DFT results

Formula; System; Functional; Remark; Result
NO/Mo(321) adsorption system; -; RPBE//rev-vdW-DF2; "the same calculation in rev-vdW-DF2 missed its lab check; some starts fell apart, so it may be short-lived"; "adsorption energy (negative if bound) -2.92 eV; formation energy (against NH3(g), H2O(g) and H2(g)) 1.17 eV"
rutile-structured TiO₂ with 2 erbium substituted for titanium and 1 missing oxygen atom per 16 formula units; lowest-energy config. found, stress = 0, SG P1, ideal rutile axes, a ≤ b; DFT (LDA); "not checked against measurements; the rutile cell can't hold a distortion that may lower it"; "lattice constant a 4.583 Å; lattice constant b 4.600 Å; lattice constant c 3.007 Å; volume per formula unit 31.66 Å³; largest deviation of a cell angle from 90° 2.5 degrees"